Relaxed structures from a DFT study of As on O's site at the perfect basal screw dislocation in ZnO (P63mc)

They can include metastable forms and reference structures, such as a clean host or a free molecule. Learned potentials proposed many of the starting structures, and made any amorphous part.

Carriers that the clean core traps (288 O and 288 Zn atoms, charge -1), relaxed in r2SCAN:
576
Lattice="16.8602 -15.5683 1.6174 16.7856 15.5684 -1.618 0 0 12.941" pbc="T T T"
O 23.575 7.456 -0.678
Zn 10.485 8.087 -0.653
O 12.35 7.47 -0.467
Zn 21.719 8.098 -0.483
O 21.719 10.077 -0.47
Zn 12.353 10.686 -0.48
O 21.715 4.888 -0.383
Zn 12.359 5.495 -0.396
O 17.967 7.484 -0.387
Zn 16.097 8.101 -0.381
O 16.1 10.076 -0.387
Zn 17.969 10.699 -0.381
O 16.104 4.882 -0.303
Zn 17.97 5.509 -0.299
O 17.964 12.675 -0.303
Zn 16.094 13.293 -0.297
O 12.338 2.276 -0.184
Zn 21.7 2.916 -0.207
O 17.959 2.289 -0.131
Zn 16.093 2.91 -0.126
O 16.139 -0.303 0.132
Zn 18.005 0.322 0.126
O 21.761 -0.299 0.188
Zn 12.384 0.315 0.195
O 3.931 2.286 0.208
Zn 30.109 2.907 0.184
O 18.002 -2.893 0.306
Zn 16.131 -2.275 0.299
Zn 23.605 0.351 0.332
O 12.388 -2.909 0.383
Zn 21.75 -2.273 0.399
O 10.539 -0.306 0.412
O 26.31 2.243 0.365
Zn 7.713 2.863 0.461
O 23.612 -2.88 0.612
Zn 10.53 -2.27 0.582
O 7.713 4.841 0.589
Zn 26.371 5.473 0.612
O 10.528 -5.503 0.677
Zn 23.619 -4.86 0.655
O 27.35 -5.504 0.942
Zn 24.515 8.089 0.94
Zn 6.796 -4.86 0.965
O 6.789 -2.881 1.009
Zn 27.354 -2.27 1.037
O 24.536 4.841 1.031
Zn 9.548 5.473 1.006
O 9.545 7.453 0.966
O 20.772 7.486 1.134
O 13.295 10.068 1.135
Zn 20.777 10.697 1.148
O 29.211 -2.909 1.236
Zn 4.926 -2.274 1.223
O 27.362 -0.305 1.206
Zn 24.536 2.863 1.159
O 13.301 4.874 1.221
Zn 20.775 5.511 1.234
O 15.16 7.478 1.236
Zn 13.291 8.093 1.15
Zn 18.906 8.104 1.232
O 18.908 10.081 1.235
Zn 15.161 10.694 1.232
Zn 6.781 0.351 1.289
O 9.487 2.243 1.254
O 18.908 4.889 1.318
Zn 15.166 5.503 1.315
O 15.157 12.669 1.319
Zn 18.903 13.296 1.317
O 4.937 -0.299 1.433
Zn 29.207 0.315 1.423
O 20.755 2.286 1.413
Zn 13.286 2.906 1.435
O 32.961 -0.303 1.488
Zn 1.182 0.322 1.494
O 15.152 2.286 1.492
Zn 18.896 2.917 1.486
O 15.189 -13.283 1.746
O 18.949 -0.3 1.747
Zn 15.195 0.317 1.747
Zn 18.933 -12.652 1.752
O 13.334 -0.309 1.817
Zn 20.813 0.335 1.798
O 29.161 2.276 1.803
Zn 4.877 2.916 1.828
O 18.945 -10.679 1.918
Zn 15.203 -10.065 1.922
O 15.195 -2.9 1.918
Zn 18.941 -2.273 1.922
O 13.339 -10.694 2.015
Zn 20.812 -10.057 2.003
O 15.198 -8.09 2.001
Zn 18.943 -7.464 2.006
O 18.946 -5.488 2.002
Zn 15.198 -4.874 2.005
O 20.808 -2.893 2.019
Zn 13.325 -2.279 1.998
O 24.615 -0.278 1.991
Zn 9.549 0.33 2.02
Zn 27.306 2.893 1.982
O 20.81 -8.082 2.103
Zn 13.329 -7.475 2.086
O 13.333 -5.5 2.101
Zn 20.815 -4.871 2.089
O 6.707 2.251 2.052
O 9.574 -2.894 2.203
Zn 24.566 -2.251 2.223
O 27.328 4.854 2.23
Zn 6.761 5.475 2.21
O 9.581 -8.116 2.271
Zn 24.552 -7.48 2.297
O 24.556 -5.499 2.273
Zn 9.587 -4.87 2.292
O 7.733 -5.499 2.582
Zn 26.41 -4.87 2.562
Zn 7.743 -2.251 2.633
O 10.505 4.854 2.624
Zn 23.584 5.475 2.645
O 23.575 7.456 2.557
Zn 10.485 8.086 2.582
O 26.397 -2.893 2.651
O 3.984 -2.893 2.838
Zn 26.373 0.331 2.834
O 23.531 2.251 2.804
Zn 12.359 5.495 2.839
O 12.35 7.47 2.768
O 17.967 7.484 2.848
Zn 21.719 8.098 2.752
O 16.101 10.076 2.848
O 21.719 10.077 2.765
Zn 12.353 10.686 2.755
Zn 30.149 -2.279 2.856
O 7.791 -0.278 2.865
Zn 10.482 2.893 2.873
O 16.104 4.882 2.933
O 21.715 4.888 2.852
Zn 17.97 5.509 2.936
Zn 16.097 8.101 2.854
Zn 17.969 10.699 2.854
O 17.964 12.675 2.932
Zn 16.094 13.293 2.938
O 30.156 -0.309 3.037
Zn 21.7 2.916 3.028
O 2.126 -0.3 3.109
Zn 3.99 0.335 3.058
Zn 32.018 0.317 3.107
O 12.338 2.276 3.051
O 17.959 2.289 3.104
Zn 16.093 2.91 3.11
O 17.996 -13.279 3.369
Zn 16.13 -12.658 3.364
O 16.139 -0.303 3.367
O 21.761 -0.299 3.423
Zn 12.384 0.315 3.431
Zn 18.005 0.322 3.362
O 3.931 2.286 3.444
Zn 30.109 2.907 3.419
O 16.141 -10.686 3.54
Zn 18.007 -10.059 3.536
O 18.002 -2.893 3.541
Zn 16.131 -2.276 3.534
O 21.752 -10.68 3.62
Zn 12.397 -10.072 3.633
O 18.005 -8.084 3.624
Zn 16.135 -7.467 3.618
O 16.138 -5.492 3.624
Zn 18.006 -4.869 3.619
O 12.388 -2.909 3.619
Zn 21.75 -2.273 3.634
O 10.539 -0.306 3.648
Zn 23.605 0.351 3.567
O 26.31 2.243 3.6
O 12.388 -8.098 3.704
Zn 21.757 -7.47 3.72
O 21.757 -5.491 3.707
Zn 12.39 -4.883 3.716
Zn 7.713 2.863 3.696
O 23.612 -2.88 3.847
Zn 10.53 -2.27 3.817
O 7.713 4.841 3.824
Zn 26.371 5.473 3.848
O 23.613 -8.113 3.916
Zn 10.522 -7.482 3.89
O 10.527 -5.504 3.912
Zn 23.619 -4.86 3.89
O 27.351 -5.504 4.177
Zn 6.796 -4.86 4.2
O 6.789 -2.881 4.244
Zn 9.548 5.473 4.241
O 9.545 7.453 4.201
Zn 24.514 8.089 4.176
Zn 27.354 -2.27 4.272
O 24.536 4.841 4.266
O 27.362 -0.305 4.441
Zn 24.536 2.863 4.395
O 20.772 7.486 4.369
Zn 13.291 8.093 4.385
O 13.295 10.068 4.371
Zn 20.777 10.697 4.384
O 29.211 -2.909 4.471
Zn 4.926 -2.274 4.458
Zn 6.781 0.351 4.524
O 9.487 2.243 4.489
O 13.301 4.874 4.456
Zn 20.775 5.511 4.47
O 15.16 7.477 4.471
Zn 18.906 8.104 4.467
O 18.908 10.081 4.471
Zn 15.161 10.694 4.467
O 20.755 2.286 4.648
O 18.908 4.889 4.554
Zn 15.166 5.502 4.55
O 15.157 12.669 4.554
Zn 18.903 13.295 4.552
O 4.937 -0.299 4.668
O 32.961 -0.303 4.723
Zn 1.182 0.322 4.729
Zn 29.207 0.315 4.659
O 15.152 2.286 4.727
Zn 13.286 2.906 4.67
Zn 18.896 2.917 4.721
O 15.189 -13.283 4.981
Zn 18.933 -12.652 4.988
O 18.949 -0.3 4.982
Zn 15.195 0.317 4.982
Zn 20.813 0.335 5.033
O 29.161 2.276 5.038
O 13.334 -0.309 5.052
Zn 4.877 2.916 5.064
O 18.945 -10.679 5.154
Zn 15.203 -10.065 5.157
Zn 20.812 -10.057 5.238
O 15.198 -8.09 5.236
Zn 18.943 -7.464 5.241
O 18.946 -5.488 5.237
Zn 15.198 -4.874 5.24
O 15.195 -2.9 5.154
Zn 13.325 -2.279 5.234
Zn 18.941 -2.273 5.157
O 24.615 -0.278 5.226
Zn 27.306 2.893 5.217
O 13.339 -10.694 5.251
O 20.81 -8.082 5.339
Zn 13.329 -7.475 5.321
O 13.333 -5.5 5.336
Zn 20.815 -4.871 5.324
O 20.807 -2.893 5.254
Zn 9.549 0.331 5.255
O 6.707 2.251 5.287
O 9.574 -2.894 5.438
Zn 6.761 5.475 5.445
O 9.581 -8.116 5.507
Zn 24.552 -7.479 5.532
O 24.556 -5.499 5.509
Zn 9.587 -4.87 5.527
Zn 24.566 -2.251 5.459
O 27.328 4.854 5.465
O 7.733 -5.5 5.817
Zn 26.41 -4.87 5.798
O 23.575 7.456 5.792
Zn 10.485 8.086 5.817
O 26.397 -2.894 5.886
Zn 7.743 -2.251 5.869
O 10.505 4.854 5.859
Zn 23.584 5.475 5.88
O 23.531 2.251 6.039
O 12.35 7.47 6.003
Zn 21.719 8.098 5.987
O 21.72 10.077 6
Zn 12.353 10.686 5.99
O 3.984 -2.893 6.073
Zn 30.148 -2.279 6.091
O 7.791 -0.278 6.1
Zn 26.373 0.331 6.069
Zn 10.482 2.893 6.108
O 21.715 4.888 6.088
Zn 12.359 5.495 6.074
O 17.967 7.484 6.084
Zn 16.097 8.101 6.089
O 16.101 10.076 6.083
Zn 17.969 10.7 6.089
O 16.104 4.882 6.168
Zn 17.97 5.509 6.171
O 17.964 12.675 6.168
Zn 16.094 13.293 6.174
O 2.126 -0.3 6.344
O 30.157 -0.309 6.273
Zn 3.99 0.335 6.293
Zn 32.018 0.317 6.343
O 12.338 2.276 6.286
O 17.959 2.289 6.339
Zn 16.093 2.91 6.345
Zn 21.7 2.916 6.263
O 17.996 -13.279 6.605
Zn 16.13 -12.658 6.599
O 16.139 -0.303 6.602
Zn 18.005 0.322 6.597
O 21.761 -0.299 6.658
Zn 12.384 0.315 6.666
O 3.931 2.286 6.679
Zn 30.109 2.907 6.654
O 16.141 -10.686 6.775
Zn 18.007 -10.059 6.771
O 18.001 -2.893 6.776
Zn 16.131 -2.276 6.77
Zn 23.605 0.351 6.802
O 26.31 2.243 6.836
O 21.752 -10.68 6.855
Zn 12.396 -10.073 6.868
O 12.388 -8.098 6.939
O 18.005 -8.084 6.86
Zn 16.135 -7.467 6.853
O 16.138 -5.492 6.859
O 21.757 -5.491 6.943
Zn 18.006 -4.869 6.854
O 12.388 -2.909 6.854
Zn 21.75 -2.273 6.869
O 10.539 -0.306 6.883
Zn 7.713 2.863 6.931
Zn 21.757 -7.47 6.955
Zn 12.39 -4.883 6.952
Zn 10.522 -7.482 7.125
O 10.528 -5.504 7.147
Zn 23.619 -4.86 7.126
O 23.612 -2.88 7.083
Zn 10.53 -2.27 7.052
O 7.713 4.841 7.059
Zn 26.371 5.473 7.083
O 23.613 -8.113 7.151
O 27.351 -5.504 7.412
Zn 6.796 -4.86 7.435
O 9.545 7.453 7.436
Zn 24.514 8.089 7.411
O 6.789 -2.881 7.48
Zn 27.353 -2.27 7.508
O 24.536 4.841 7.502
Zn 9.548 5.473 7.477
Zn 24.536 2.863 7.63
O 20.772 7.486 7.604
Zn 13.291 8.093 7.621
O 13.295 10.068 7.606
Zn 20.777 10.697 7.619
O 29.211 -2.909 7.706
Zn 4.926 -2.274 7.694
O 27.363 -0.305 7.677
O 9.487 2.243 7.724
O 13.301 4.874 7.691
Zn 20.775 5.511 7.705
O 15.16 7.478 7.706
Zn 18.906 8.104 7.702
O 18.908 10.081 7.706
Zn 15.161 10.694 7.702
Zn 6.781 0.351 7.759
O 18.908 4.889 7.789
Zn 15.166 5.502 7.786
O 15.157 12.669 7.79
Zn 18.903 13.295 7.787
O 4.937 -0.299 7.903
Zn 29.207 0.315 7.894
O 20.754 2.286 7.883
Zn 13.286 2.906 7.906
O 32.961 -0.303 7.958
Zn 1.182 0.322 7.965
O 15.152 2.286 7.962
Zn 18.896 2.917 7.956
O 15.189 -13.283 8.217
Zn 18.933 -12.652 8.223
O 18.949 -0.3 8.217
Zn 15.195 0.317 8.218
O 13.334 -0.309 8.287
Zn 20.813 0.335 8.268
O 29.161 2.276 8.274
Zn 4.877 2.916 8.299
O 18.945 -10.679 8.389
Zn 15.203 -10.065 8.392
O 15.195 -2.9 8.389
Zn 18.941 -2.273 8.392
O 13.339 -10.694 8.486
Zn 20.812 -10.057 8.473
O 15.198 -8.09 8.471
Zn 18.943 -7.464 8.477
O 18.946 -5.488 8.473
Zn 15.198 -4.874 8.475
O 20.807 -2.893 8.49
Zn 13.325 -2.279 8.469
O 24.615 -0.278 8.462
Zn 9.549 0.33 8.491
O 6.707 2.251 8.522
Zn 27.306 2.893 8.452
O 20.81 -8.082 8.574
Zn 13.329 -7.475 8.556
O 13.333 -5.5 8.571
Zn 20.815 -4.871 8.559
O 9.581 -8.116 8.742
O 24.556 -5.499 8.744
O 9.574 -2.894 8.674
Zn 24.566 -2.251 8.694
O 27.328 4.855 8.7
Zn 6.761 5.475 8.681
Zn 24.552 -7.48 8.767
Zn 9.587 -4.87 8.762
Zn 26.41 -4.87 9.033
O 23.575 7.456 9.027
O 7.733 -5.5 9.052
O 26.397 -2.894 9.121
Zn 7.743 -2.251 9.104
O 10.505 4.854 9.094
Zn 23.584 5.475 9.115
Zn 10.485 8.086 9.052
O 12.35 7.47 9.238
Zn 21.719 8.098 9.223
O 21.719 10.077 9.236
Zn 12.353 10.686 9.225
O 3.984 -2.893 9.308
Zn 30.148 -2.279 9.326
O 7.791 -0.278 9.335
Zn 26.373 0.331 9.304
O 23.531 2.251 9.274
Zn 10.482 2.893 9.343
O 21.715 4.888 9.323
Zn 12.359 5.495 9.309
O 17.967 7.484 9.319
Zn 16.097 8.101 9.324
O 16.1 10.076 9.319
Zn 17.969 10.699 9.324
O 16.104 4.882 9.403
Zn 17.97 5.509 9.407
O 17.964 12.675 9.403
Zn 16.094 13.293 9.409
O 30.157 -0.309 9.508
Zn 3.99 0.335 9.528
O 12.338 2.276 9.522
Zn 21.7 2.916 9.499
O 2.126 -0.3 9.579
Zn 32.018 0.317 9.578
O 17.959 2.289 9.574
Zn 16.093 2.91 9.58
O 17.995 -13.279 9.84
Zn 16.13 -12.658 9.834
O 16.139 -0.303 9.837
Zn 18.005 0.322 9.832
O 21.761 -0.299 9.894
Zn 12.384 0.315 9.901
O 3.931 2.286 9.914
Zn 30.109 2.907 9.89
O 16.141 -10.686 10.01
Zn 18.007 -10.059 10.006
O 18.002 -2.893 10.012
Zn 16.131 -2.276 10.005
Zn 23.605 0.351 10.037
O 21.752 -10.68 10.091
Zn 12.397 -10.072 10.103
O 18.005 -8.084 10.095
Zn 16.135 -7.467 10.088
O 16.138 -5.492 10.094
Zn 18.006 -4.869 10.089
O 12.388 -2.909 10.089
Zn 21.75 -2.273 10.104
O 10.539 -0.306 10.118
O 26.31 2.243 10.071
O 12.388 -8.098 10.174
Zn 21.757 -7.47 10.19
O 21.757 -5.491 10.178
Zn 12.39 -4.883 10.187
Zn 7.713 2.863 10.166
O 23.612 -2.881 10.318
Zn 10.53 -2.27 10.287
O 7.713 4.841 10.294
Zn 26.371 5.474 10.318
O 23.613 -8.113 10.386
Zn 10.522 -7.482 10.361
O 10.528 -5.503 10.383
Zn 23.619 -4.86 10.361
O 27.351 -5.504 10.648
Zn 24.514 8.089 10.646
Zn 6.796 -4.86 10.671
O 6.789 -2.881 10.715
Zn 27.354 -2.27 10.743
O 24.536 4.841 10.737
Zn 9.548 5.473 10.712
O 9.545 7.453 10.671
O 20.772 7.486 10.839
O 13.295 10.068 10.841
O 29.211 -2.909 10.941
Zn 4.926 -2.274 10.929
O 27.363 -0.305 10.912
Zn 24.536 2.864 10.865
O 13.301 4.874 10.927
Zn 20.775 5.511 10.94
O 15.16 7.478 10.941
Zn 13.291 8.093 10.856
Zn 18.906 8.104 10.937
O 18.908 10.081 10.941
Zn 15.161 10.694 10.937
Zn 20.777 10.697 10.854
Zn 6.781 0.351 10.994
O 9.487 2.243 10.96
O 18.908 4.889 11.024
Zn 15.166 5.503 11.021
O 15.157 12.669 11.025
Zn 18.903 13.296 11.022
O 4.937 -0.299 11.138
Zn 29.207 0.315 11.129
O 20.754 2.286 11.119
Zn 13.286 2.906 11.141
O 32.961 -0.303 11.193
Zn 1.182 0.322 11.2
O 15.152 2.286 11.197
Zn 18.896 2.917 11.191
O 15.189 -13.283 11.452
Zn 18.933 -12.652 11.458
O 13.334 -0.309 11.523
O 18.949 -0.3 11.452
Zn 15.195 0.317 11.453
Zn 20.813 0.335 11.504
O 29.161 2.276 11.509
Zn 4.877 2.916 11.534
O 18.945 -10.679 11.624
Zn 15.203 -10.065 11.628
O 15.195 -2.9 11.624
Zn 18.941 -2.273 11.628
O 13.339 -10.694 11.721
Zn 20.812 -10.057 11.709
O 15.198 -8.09 11.706
Zn 18.943 -7.464 11.712
O 18.946 -5.488 11.708
Zn 15.198 -4.874 11.71
O 20.807 -2.893 11.725
Zn 13.325 -2.279 11.704
O 24.615 -0.278 11.697
Zn 9.549 0.33 11.726
Zn 27.306 2.893 11.687
O 20.81 -8.082 11.809
Zn 13.329 -7.475 11.792
O 13.333 -5.5 11.806
Zn 20.815 -4.871 11.795
O 6.707 2.251 11.758
O 9.574 -2.894 11.909
Zn 24.566 -2.251 11.929
O 27.328 4.855 11.936
Zn 6.761 5.475 11.916
O 9.581 -8.115 11.977
Zn 24.552 -7.48 12.002
O 24.556 -5.499 11.979
Zn 9.587 -4.87 11.998
O 7.733 -5.499 12.288
Zn 26.41 -4.87 12.268
Zn 7.743 -2.251 12.339
O 10.505 4.854 12.33
O 26.397 -2.893 12.357
Zn 23.584 5.475 12.35
O 3.984 -2.893 12.544
Zn 26.373 0.331 12.539
O 23.531 2.251 12.509
Zn 30.148 -2.279 12.561
O 7.791 -0.278 12.57
Zn 10.482 2.893 12.578
O 30.157 -0.309 12.743
O 2.126 -0.3 12.815
Zn 3.99 0.335 12.764
Zn 32.018 0.317 12.813
O 17.995 -13.279 13.075
Zn 16.13 -12.658 13.069
O 16.141 -10.686 13.245
Zn 18.007 -10.059 13.242
O 21.752 -10.68 13.326
Zn 12.396 -10.072 13.339
O 18.005 -8.084 13.33
Zn 16.135 -7.467 13.324
O 16.138 -5.492 13.329
Zn 18.006 -4.869 13.325
O 12.388 -8.097 13.409
Zn 21.757 -7.47 13.426
O 21.757 -5.491 13.413
Zn 12.39 -4.883 13.422
O 23.613 -8.113 13.621
Zn 10.522 -7.482 13.596
